* GaBNP [R3m], (112̄0) slab, 9.6 Å film: PBE+D4 electron affinity χ 4.15 eV
* LaCuOS [P4/nmm], (100) slab, 3.9 Å film: LDA electron affinity χ 3.21 eV
* β-GaS [P6₃/mmc], nanosheet, 4 layers: r2SCAN+D3(BJ) electron affinity χ 3.85 eV
* InAlPAs [R3m], (112̄0) slab, 6.1 Å film: GGA-PBE electron affinity χ 4.89 eV
* MgRuN2 [R3m], (11-20) surface, 8.2 Å film: GGA-PBE electron affinity χ 3.67 eV
* SnS₂, V(S) (q = 0) defect in a sheet, 36-atom cell: HSEsol (remark: doubtful) electron affinity χ 5.04 eV
* baddeleyite-type HfO₂, (001) slab, 5.2 Å film: AM05 electron affinity χ 2.66 eV [experiment: HfO2 (phase not stated): electron affinity 2.5 eV]
* zinc-blende InSb [F-43m], (110) surface, 9.2 Å film: GGA-PBE electron affinity χ 3.70 eV [experiment: electron affinity 4.59 eV (single crystal, (110) face, photoelectric threshold minus gap)]
* rock-salt SnTe, (001) slab, 6.3 Å film: HSE06 electron affinity χ 3.23 eV [experiment: SnTe (cubic, Fm-3m): electron affinity 4.5 eV (298 K)]
* ScInN₂ [I4₁/amd], (001) slab, 4.5 Å film: GGA-PBEsol electron affinity χ 3.80 eV
* FeTaO4 [P21/c], (001) surface, 5.1 Å film: r²SCAN (remark: not the ground state) electron affinity χ 5.37 eV
* Pt₂Se₃Te, nanosheet: GGA-PBEsol (remark: doubtful) electron affinity χ 4.93 eV
* HfZrSe4 [P21/m], (010) surface, 4.0 Å film: r²SCAN electron affinity χ 4.39 eV
* YNbO₄ [P2₁], (100) slab, 5.1 Å film: GGA-PBEsol electron affinity χ 4.06 eV
* InBAs₂ [P3m1], (112̄0) slab, 3.8 Å film: GGA-PBE electron affinity χ 4.13 eV
* hexagonal La₂O₃ [P3̄m1], (0001) slab, 12.1 Å film: LDA electron affinity χ 1.86 eV [experiment: La2O3 (P-3m1): electron affinity 1.9 eV]